Calculated properties

Mn2Co3Ge in P-3m1; DFT-r2SCAN; spin polarisation of the current, negative for the minority spin: 98 %; lowest plasma frequency of any direction: 2.83 eV; highest plasma frequency of any direction: 3.07 eV; resistivity times mean free path: 19.2 10⁻¹⁶ Ω m²; resistivity times mean free path, along the best axis: 17.8 10⁻¹⁶ Ω m²; resistivity times mean free path, along the worst axis: 19.9 10⁻¹⁶ Ω m²
MoIr2 in Cmcm; DFT-r2SCAN; spin polarisation of the current, negative for the minority spin: 0.00 %; lowest plasma frequency of any direction: 2.92 eV; highest plasma frequency of any direction: 6.43 eV; resistivity times mean free path: 11.7 10⁻¹⁶ Ω m²; resistivity times mean free path, along the best axis: 6.6 10⁻¹⁶ Ω m²; resistivity times mean free path, along the worst axis: 31.8 10⁻¹⁶ Ω m²
LaCu2Al3 in P6/mmm; DFT-r2SCAN; spin polarisation of the current, negative for the minority spin: 0.00 %; lowest plasma frequency of any direction: 4.16 eV; highest plasma frequency of any direction: 4.61 eV; resistivity times mean free path: 17.4 10⁻¹⁶ Ω m²; resistivity times mean free path, along the best axis: 16.0 10⁻¹⁶ Ω m²; resistivity times mean free path, along the worst axis: 21.3 10⁻¹⁶ Ω m²
Heusler Co2HfGa; DFT-r2SCAN; spin polarisation of the current, negative for the minority spin: 0.00 %; lowest plasma frequency of any direction: 3.87 eV; highest plasma frequency of any direction: 3.87 eV; resistivity times mean free path: 19.2 10⁻¹⁶ Ω m²; resistivity times mean free path, along the best axis: 19.2 10⁻¹⁶ Ω m²; resistivity times mean free path, along the worst axis: 19.2 10⁻¹⁶ Ω m²